[rev-vdW-DF2//r²SCAN+rVV10] Cl/Co(0001) with 6.3 Cl atoms nm⁻² adsorbed on the originally clean surface, removal of one surface atom as CoCl2(g), 0.63 nm² cell (remark: not checked against measurements; an upper bound): removal energy (at the easiest site found, with any ligands taken from the surface) = 5.79 eV